According to DFT (PBEsol), Ag₄Cd₂Ge₂SeSTe₆ (Pm) has a formation energy referenced to the Ama2 phases of Ag$_2$CdGeSeTe$_3$ and Ag$_2$CdGeSTe$_3$ of -0.577 meV/atom.